Calculated properties

formula & symmetry & case & method & energy difference ΔE with respect to the unstrained lattice [meV per atom] & mean biaxial stress (tension positive) [GPa] \\
\hline
ordered CdSe0.25S0.25Te0.5 & Pm & -1.2% biaxial strain in the (001) plane & PET-OMat-S (machine-learned potential) & 1.747 & -0.731 \\